Computed values

Compound  Symmetry  System  Method  Mean density of states in a window of roughly ±0.4 eV centred on EF [states/eV per atom]
NbSeTe  P3m1  -3.6% biaxial strain in the (0001) plane  r²SCAN  0.779